[PET-OMat-S+D3(BJ) (machine-learned potential)] YSc2GaN4 in Cm, at 16 GPa: volume = 10.9 Å³/atom
[revTPSS] Ni3GeSi2 in No. 25, +2% (001) biaxial strain: density of states within about 0.4 eV of the Fermi energy = 0.309 states/eV per atom